DFT results

r2SCAN+U gives brownmillerite-type FeMnCa2O5 a Mn 3d orbital occupancy per atom of 4.9, a barycentre of the filled part of the Mn 3d band referenced to the valence band edge E_v of -3.56 eV, a Fe 3d orbital occupancy per atom of 5.8, a barycentre of the filled part of the Fe 3d band referenced to the valence band edge E_v of -5.26 eV, an O 2p orbital occupancy per atom of 5.2 and a barycentre of the filled part of the O 2p band referenced to the valence band edge E_v of -2.80 eV. r2SCAN+U+rVV10 predicts that RbKMnCl4 (P21/m) has a Cl 3p orbital occupancy per atom of 5.7 and a barycentre of the filled part of the Cl 3p band referenced to the valence band edge E_v of -1.93 eV. r2SCAN+rVV10 predicts that maslovite (PtBiTe) has a Te 5s orbital occupancy per atom of 1.8, an occupied Te 5s band center relative to the Fermi level of -12.13 eV, a Te 5p orbital occupancy per atom of 4.2 and an occupied Te 5p band center relative to the Fermi level of -3.99 eV. DFT (r2SCAN) gives MgTaPd14 (P4/mmm) a Ta 5d orbital occupancy per atom of 3.5, an occupied Ta 5d band center relative to the Fermi level of -3.50 eV, a Pd 4d orbital occupancy per atom of 9.3 and an occupied Pd 4d band center relative to the Fermi level of -2.69 eV. DFT (r2SCAN) predicts that Ag5AsO4Se (P4/nmm, tetragonal) has an O 2p orbital occupancy per atom of 5.0, a barycentre of the filled part of the O 2p band referenced to the valence band edge E_v of -3.95 eV, a Se 4p orbital occupancy per atom of 4.7 and a barycentre of the filled part of the Se 4p band referenced to the valence band edge E_v of -3.14 eV. DFT (r2SCAN) gives Au9Ag2Ba (R-3m, rhombohedral) a Ba 5p orbital occupancy per atom of 6.0, an occupied Ba 5p band center relative to the Fermi level of -13.77 eV, an Ag 4d orbital occupancy per atom of 9.9, an occupied Ag 4d band center relative to the Fermi level of -4.14 eV, an Au 5d orbital occupancy per atom of 9.8 and an occupied Au 5d band center relative to the Fermi level of -4.51 eV. r2SCAN+rVV10 gives C14H11NO (P21, monoclinic) a N 2p orbital occupancy per atom of 3.6 and a barycentre of the filled part of the N 2p band referenced to the valence band edge E_v of -3.69 eV. DFT (r2SCAN) predicts that CoMnYP2 (I-4m2, tetragonal) has an Y 4d orbital occupancy per atom of 2.3, a Mn 3d orbital occupancy per atom of 6.2, an occupied Mn 3d band center relative to the Fermi level of -1.99 eV, a Co 3d orbital occupancy per atom of 8.0, an occupied Co 3d band center relative to the Fermi level of -2.40 eV and a P 3p orbital occupancy per atom of 3.6. DFT (r2SCAN) predicts that ZnAg3Ca6 (P21/m, monoclinic) has an Ag 4d orbital occupancy per atom of 9.9, an occupied Ag 4d band center relative to the Fermi level of -5.17 eV, a Zn 3d orbital occupancy per atom of 10 and an occupied Zn 3d band center relative to the Fermi level of -7.33 eV. DFT (r2SCAN) predicts that Zr2PdAl3 (R-3m) has a Zr 4d orbital occupancy per atom of 3.1, an occupied Zr 4d band center relative to the Fermi level of -1.70 eV, a Pd 4d orbital occupancy per atom of 9.3, an occupied Pd 4d band center relative to the Fermi level of -3.88 eV, an Al 3p orbital occupancy per atom of 2.3 and an occupied Al 3p band center relative to the Fermi level of -3.22 eV. DFT (r2SCAN) predicts that InAu2Ge (R-3m, rhombohedral) has an Au 5d orbital occupancy per atom of 9.6, an occupied Au 5d band center relative to the Fermi level of -4.88 eV, an In 5s orbital occupancy per atom of 1.4, an occupied In 5s band center relative to the Fermi level of -5.20 eV, an In 5p orbital occupancy per atom of 1.8 and an occupied In 5p band center relative to the Fermi level of -3.75 eV. r2SCAN+U predicts that SnMnLaSrO6 (P1, triclinic) has a Sn 5s orbital occupancy per atom of 0.6, a barycentre of the filled part of the Sn 5s band referenced to the valence band edge E_v of -7.70 eV, a Sn 5p orbital occupancy per atom of 0.9, a barycentre of the filled part of the Sn 5p band referenced to the valence band edge E_v of -5.04 eV, an O 2p orbital occupancy per atom of 5.1 and a barycentre of the filled part of the O 2p band referenced to the valence band edge E_v of -3.18 eV.